r²SCAN+rVV10 predicts that the Ru(0001) surface with a (2×2) quarter-monolayer oxygen overlayer at hcp sites and 15.9 subsequently adsorbed chlorine atoms per nm² (1.01 nm² supercell) (remark: a rebuilt layer, which a real surface needn't reach; from a provisional projection) has a mean ICOHP of the intact back bonds to O, Ru before the modification (lifted surface Ru bonded to 5 Cl of the added atoms) of -2.82 eV and a mean ICOHP of the intact back bonds to O, Ru after the modification (lifted surface Ru bonded to 5 Cl of the added atoms) of -2.80 eV.